Calculated properties

1. Zn$_2$Hg$_5$Se$_2$Te$_5$ (No. 8), In substitutional on Hg (In$_{\mathrm{Hg}}$) (site 5 of 5), 1 out of 15: PBEsol (remark: doubtful) substitution energy 0.04 eV
2. In$_2$AuPd(110) surface (No. 225), slab thickness = 9.4 Å: r2SCAN surface energy 0.57 J/m²
3. ordered Hg$_{0.6}$Zn$_{0.4}$Te(100) surface (No. 44), slab thickness = 8.9 Å: HSE06 mean distance to the nearest neighbour 2.675 Å, distance between the film's outermost nuclei 7.295 Å, shortest distance between two atoms 2.600 Å
4. Au4In (I4/m): r²SCAN+D3(BJ) formation energy -0.12 eV per atom